According to DFT (PBEsol), Ge2 Pb1 Si1 in R3m has an a of 4.166 Å and a c-axis lattice parameter of 20.76 Å. According to DFT (PBE), C2 Cr1 Nb1 in R-3m has an a of 3.102 Å and a c-axis lattice parameter of 14.46 Å. At the rev-vdW-DF2 level, bismuth on the tellurium site (Bi_Te) (next to 3 Ge and 3 Sc) in Ge2 Sb1 Sc1 Te5 in P3m1 (1 out of 20) shows an a of 4.204 Å, a c-axis lattice parameter of 17.14 Å, a doped-site bond distance d_avg, averaged over the 6 nearest neighbours of 3.023 Å and a relative change in mean atomic volume of 0.001 %. According to DFT (PBE), selenium on the sulfur site (Se_S) in sulvanite Cu3TaS4 (1 out of 16) has an a of 5.577 Å, a doped-site bond distance d_avg, averaged over the 4 nearest neighbours of 2.487 Å and a relative change in mean atomic volume of 0.560 %. According to DFT-LDA, B substituting for Si in α-cristobalite SiO2 in P41212 (1 in 8) has an a of 4.869 Å, a c-axis lattice parameter of 6.677 Å, a doped-site bond distance d_avg, averaged over the 4 nearest neighbours of 1.446 Å and a relative change in mean atomic volume of -6.411 %. At the DFT (PBEsol) level, In1 O3 V1 in R-3 shows an a of 5.931 Å, a c-axis lattice parameter of 23.60 Å, a calculated density of 2.962 g/cm³, an average nearest-neighbor distance of 1.764 Å and an average distance from In to its 3 nearest neighbors of 2.071 Å. At the DFT (PBE) level, Cd2 O4 Zr1 in Fd-3m shows an a of 9.351 Å. At the DFT (PBEsol) level, aluminum on the tin site (Al_Sn) (site 6 of 7) in Si5 Sn7 in P3m1 (x_Al = 14.3%) shows an a of 4.165 Å, a c-axis lattice parameter of 21.57 Å, a doped-site bond distance d_avg, averaged over the 4 nearest neighbours of 2.648 Å and a relative change in mean atomic volume of -3.374 %. At the PBE+D3(BJ) level, Hf3SSe5 in Cm shows an a of 13.69 Å, a b-axis length of 3.703 Å and a c-axis lattice parameter of 8.805 Å. At the DFT (PBE) level, Mg1 O3 Zn2 in Imm2 shows an a of 3.278 Å, a b-axis length of 9.799 Å, a c-axis lattice parameter of 4.599 Å, a calculated density of 4.566 g/cm³, an average nearest-neighbor distance of 1.991 Å and a minimum nearest-neighbour distance of 1.980 Å. According to DFT (PBE), ordered Hf0.5Zr0.5 in P-6m2 has an a of 3.217 Å and a c-axis lattice parameter of 5.128 Å. At the DFT (PBE) level, Ag3 Cd3 Sn2 in Pmm2 shows an a of 4.788 Å, a b-axis length of 6.075 Å, a c-axis lattice parameter of 6.088 Å, a calculated density of 8.423 g/cm³, an average nearest-neighbor distance of 2.977 Å and an average distance from Cd to its 12 nearest neighbors of 3.166 Å. According to PBE+D3(BJ), As substituting for S (site 2 of 3) in NbWS3Te in P3m1 (1 in 12) has an a of 3.231 Å, a c-axis lattice parameter of 12.78 Å, a doped-site bond distance d_avg, averaged over the 3 nearest neighbours of 2.563 Å and a relative change in mean atomic volume of 0.592 %. According to DFT (r2SCAN), As substituting for S in HgCdSTe in P-4m2 (1 in 8) has an a of 4.395 Å, a c-axis lattice parameter of 12.59 Å, a doped-site bond distance d_avg, averaged over the 4 nearest neighbours of 2.582 Å and a relative change in mean atomic volume of 0.278 %. According to PBE+D3(BJ), bismuth on the tungsten site (Bi_W) (site 2 of 2) in Mo1 Se8 Ta1 W2 in P3m1 (x_Bi = 25%) has an a of 3.347 Å, a c-axis lattice parameter of 25.85 Å, a doped-site bond distance d_avg, averaged over the 6 nearest neighbours of 2.922 Å and a relative change in mean atomic volume of 3.501 %. At the DFT (PBEsol) level, C substituting for N (next to 4 Cr and 2 Ti) in ZrTi3Cr2N6 in P2/m (16.7% C) shows an a of 5.225 Å, a b-axis length of 3.015 Å, a c-axis lattice parameter of 7.259 Å, a doped-site bond distance d_avg, averaged over the 6 nearest neighbours of 2.102 Å and a relative change in mean atomic volume of 0.757 %.